Computed values

formula; space group; system; theory; DOS near EF (about ±0.2 eV) [states/eV per atom]
D023 ZrAl3; I4/mmm; (100) surface, 6.0 Å film; r2SCAN; 0.627